DFT results

In the lab, unstrained HfTiO4 (phase not stated) shows a static permittivity of 34.6 (ceramic, furnace-cooled (low) form). DFT-PBEsol gives hafnium titanate in I4̄m2 (-2.4% equibiaxial strain in (001)) a total (electronic + ionic) dielectric constant of 55.5. DFT (LDA) gives TiTa3Co8 in P3m1 (+0.75% uniaxial strain along [0001]) an average volume per atom of 11.8 Å3/atom.